Compound  Space group  Case  Method  Result
Mg-Pt-In compound MgPt₂In  I4/mmm  -  DFT (r2SCAN)  phonon-limited in-plane resistivity ρab at 300 K 6.168 μΩ·cm; c-axis electron-phonon resistivity at 300 K 2.739 μΩ·cm; EPC constant λ 0.182; mean free path of electrons at 300 K 32.76 nm
Cs3Rb5S4  Pm  -  hybrid DFT (HSE06)  theoretical lowest direct bandgap 2.878 eV
MgMn₃SeTe₃  C2  -  DFT (r2SCAN)  K0 42 GPa
silver mercury indium selenide (AgHg₂InSe₄)  I-42m  -2% equibiaxial strain in (001)  DFT (r2SCAN)  length of lattice vector a 6.045 Å; c-axis length 12.49 Å; density 6.842 g cm⁻³; ⟨dNN⟩ 2.627 Å; shortest Ag–neighbor distance in the first coordination shell 2.632 Å; longest Ag–neighbour distance in the first coordination sphere 2.632 Å
Ru-Pt compound RuPt  Pmma  -  r²SCAN+rVV10  volume per atom 14.4 Å^3/atom
Al₂NP  Pmc2₁  at 4 GPa  DFT-PBEsol  theoretical energy gap 0.50 eV
La-Ag-Ni-Al compound La₂Ag₃NiAl₂  P3m1  -  OFR2  density of states within about 0.2 eV of the Fermi energy 0.767 states/eV per atom
Sr₃GeO₄  Amm2  -  vdW-DF2  formation energy per atom -2.76 eV per atom